According to B2GP-PLYP-D3(BJ)//ωB97X-D3(BJ), the process CuCl(PF₃)(g) + e⁻ → Cu(PF₃)(g) + Cl⁺(g) + 2e⁻ (remark: not checked against measurements) has a 0 K thermochemical threshold energy of 17.92 eV.

According to r2SCAN+rVV10, tetragonal (P42/nmc) ZrO₂:Ca with Ca at a cation-site fraction of 3.12% and compensating V_O at an O-site fraction of 1.56% (clamped to the polar phase's (001) plane at -3% biaxial strain, in its own lowest orientation, one quasi-random Zr31CaO63 cell) has an ECN(Ca) of 6.7, an average first-shell bond length of Ca of 2.293 Å, an ECN(Zr) of 6.6, an average first-shell bond length of Zr of 2.138 Å, an ECN(O) of 3.4 and an average first-shell bond length of O of 2.141 Å.

At the r2SCAN with a full core hole level, an O atom (neighbours Ga at 1.85 Å (which has 4 O), Ga at 1.99 Å (5 O), In at 2.24 Å (6 O), In at 2.47 Å (6 O); 2.54 Å from the defect) at an O vacancy (charge +2; the missing O was bonded to 1 In and 2 Ga; nearest metals Ga at 2.1 Å, In at 2.4 Å, Ga at 2.5 Å, Ga at 3.2 Å and Ga at 3.4 Å) in amorphous InGaZnO_x (In/Ga/Zn molar ratio 1/2/1) (1 eV broadening, energy scale calibrated to ZnO's measured peak) (remark: not checked against measurements; a learned potential made the glass) shows an O K-edge XAS peak cross-section (1st of 2 peaks) of 1.17 Mb and an oxygen K-edge photoabsorption cross section at peak 2 of 2 of 0.74 Mb.

At the rev-vdW-DF2 level, the band of the Si-O stretch of OH bonded to Si (mixed with the motion of the slab's own bonds; the higher in wavenumber of 2 such; one mode per cell) at the reacting site before the step O-H* + Si(nPr)Cl3 → O-Si(nPr)Cl2* + HCl on amorphous SiO2 with 4.1 OH per nm² (1.5 nm² cell) (remark: one small patch, and a learned potential made the glass) shows an average length of the bonds undergoing the stretching vibration of 1.634 Å.

At the ωB97M-V/SMD//B3LYP-D4 level, the breaking of the Si-C bond in a cluster model of SiC or SiCO, Si(OH)₃-C(SiH₃)₃, by H2O in the aqueous phase (3 further explicit waters, in pure water, direct path with no adduct) (remark: this method missed its lab check) shows a contribution of the gas-phase electronic energy to Δ‡G at T = 25 °C of 80.6 kJ mol⁻¹, a ΔΔG‡_solv (continuum model, 25 °C) of -7.9 kJ mol⁻¹, a zero-point vibrational energy (ZPVE) contribution to the Gibbs energy of activation at 25 °C of 7.8 kJ mol⁻¹, a thermal correction to ΔH‡ at 25 °C (ZPE not included) of -3.0 kJ mol⁻¹ and an entropy correction (-TΔS) to the Gibbs activation energy at 25 °C of 48.9 kJ mol⁻¹.

According to r2SCAN-D4//ωB97X-D3(BJ), the EI fragmentation Pd(OH)₂ + e⁻ → [OH]⁺ + Pd(OH) + 2e⁻ (gas phase) (remark: not checked against measurements) has a 0 K thermochemical threshold energy of 15.86 eV.

At the PBE0-D3(BJ)/SMD//B3LYP-D4 with no outer waters level, the aqueous conversion of [Hg(C3H4N2)(H2O)5]²⁺ (distorted octahedral, singlet, ligand bound by 1 ring N, protonated at ring N) to [Hg(C3H4N2)(H2O)3]²⁺ (seesaw, singlet, ligand bound by 1 ring N, protonated at ring N) (balanced by liquid water; ligand, in any protonation state: imidazole) (remark: not checked against measurements) shows a ΔG° at 25 °C of -8.2 kJ mol⁻¹.

According to HSE06 on r2SCAN geometries, an O atom (neighbours In at 2.04 Å (which has 3 O), In at 2.07 Å (5 O), In at 2.10 Å (6 O); 2.98 Å from the defect) at an O vacancy holding one H (charge 0; as H on metal; the missing O was bonded to 1 In and 2 Ga; nearest metals In at 1.6 Å, Ga at 2.0 Å, Ga at 2.7 Å, Ga at 3.5 Å and In at 3.7 Å) in a-InGaO (In:Ga = 1:1) (remark: not checked against measurements; a learned potential made the glass; this form is never the stable one in HSE06) has an isotropic hyperfine interaction constant of the ¹⁷O nucleus of -39.7 MHz, a smallest-magnitude ¹⁷O A-tensor principal component of -27.1 MHz, a ¹⁷O hyperfine principal value (intermediate in magnitude) of -27.4 MHz and a largest-magnitude principal value of the ¹⁷O hyperfine tensor of -64.5 MHz.